Computed values

HSE06 on r2SCAN geometries predicts that an In atom (neighbours O at 2.02, 2.12, 2.12, 2.20 and 2.43 Å; nearest metal In at 3.02 Å; 5.57 Å from the defect) at an O vacancy holding one H (charge 0; as H on metal; the missing O was bonded to 1 In, 1 Ga and 1 Zn; nearest metals Zn at 1.4 Å, Ga at 2.0 Å, In at 3.0 Å, In at 3.2 Å and Ga at 3.3 Å) in a-InGaZnO<sub>4</sub> obtained at a quenching rate of 270 K ps⁻¹ (remark: not checked against measurements; a learned potential made the glass; it may ionize in a larger cell; this method's Ga and In couplings were 30 to 70% too small in two measured radicals; the isotropic part lacks core polarization; this form is never the stable one in HSE06) has an a<sub>iso</sub>(¹¹⁵In) of 59.0 MHz, a principal value of A(¹¹⁵In) with the smallest magnitude of 57.9 MHz, a ¹¹⁵In hyperfine coupling tensor principal component (intermediate in magnitude) of 58.1 MHz and a largest-magnitude eigenvalue of the In-115 hyperfine matrix of 61.0 MHz.